Simulation summary

MoSnS2Te2 [P-3m1] was studied in BEEF-vdW (remark: without LO-TO splitting), where its highest-frequency Γ mode without LO–TO splitting equals 382 cm⁻¹. Within MACE-MPA-0 (machine-learned potential), BiAlPAs [Pmm2] (remark: without LO-TO splitting) is found to have a highest-frequency Γ mode without LO–TO splitting of 331 cm⁻¹. Within r²SCAN, Zr4N2O5 [I4cm] (+2% biaxial (110) strain at constant perpendicular cell length) (remark: without LO-TO splitting) is found to have a highest-frequency Γ mode without LO–TO splitting of 723 cm⁻¹. Within MACE-MPA-0 (machine-learned potential), MgCdY6Zn4 [P4/mmm] (remark: without LO-TO splitting) is found to have a highest-frequency Γ mode without LO–TO splitting of 200 cm⁻¹. Mn2FePtNi2 [P3m1] was studied in PET-OMat-S (machine-learned potential) (remark: without LO-TO splitting), where its highest-frequency Γ mode without LO–TO splitting equals 241 cm⁻¹. Fe8Cd [I4/mmm] was studied in PET-OMat-S (machine-learned potential) (remark: without LO-TO splitting), where its highest-frequency Γ mode without LO–TO splitting equals 307 cm⁻¹. Within r²SCAN, La4AsS7 [P-4m2] (remark: without LO-TO splitting) is found to have a highest-frequency Γ mode without LO–TO splitting of 275 cm⁻¹. Within PET-OMat-S (machine-learned potential), Fe7Ru3PdNi3 [P4mm] (remark: without LO-TO splitting) is found to have a highest-frequency Γ mode without LO–TO splitting of 266 cm⁻¹.